Calculations on Pt2NiGe (#140) with r2SCAN yield a mass per unit volume of 15.53 g/cc, an energy relative to the most stable decomposition products of 57 meV atom⁻¹, a cohesion energy of 5.25 eV per atom and a D(EF) of 0.28 per eV per atom. Calculations on ThTe (Pm-3m) with r²SCAN+rVV10 yield a mass per unit volume of 10.50 g/cc, an energy relative to the most stable decomposition products of -93 meV atom⁻¹, a cohesion energy of 5.71 eV per atom and a D(EF) of 0.422 per eV per atom. In experiments on ThTe (Pm-3m), the density is 10.61 g/cm³ (CsCl type, X-ray density).